DFT results

| Formula | Space group | Case | Method | Remark | A(⁹¹Zr) principal value (smallest in magnitude) [MHz] | A(⁹¹Zr) principal value (middle in magnitude) [MHz] | Largest-magnitude principal value of the ⁹¹Zr hyperfine tensor [MHz] |
|---|---|---|---|---|---|---|---|
| baddeleyite (zirconia) | - | As_O, charge +2, spin 1/2, on the O site with 3 Zr at a mean 2.09 Å, about C1 symmetry, nucleus: Zr with 6 O at 2.05 to 2.21 Å and 1 As at 2.58 Å, 2.58 Å from the atom with the most spin | HSE | this charge is never the stable one; the isotropic part is numerically unsure by about 3 MHz; the isotropic part lacks core polarization | -0.22 | -2.29 | -18.0 |
| ordered Hf0.5Zr0.5O2 | #7 | V_O, polar orthorhombic phase, Hf and Zr in alternate (001) planes, charge -1, spin 1/2, on the O site with 2 Hf and 2 Zr at a mean 2.19 Å, about C1 symmetry, nucleus: Zr with 6 O at 2.10 to 2.42 Å, with the most spin | HSE | hardly checked against measurements for such a metal; much of the isotropic part may be the PAW potential's error; the isotropic part is numerically unsure by about 3 MHz; the orbital term is left out, and may be large; the isotropic part lacks core polarization | 22.5 | 35.5 | 51.3 |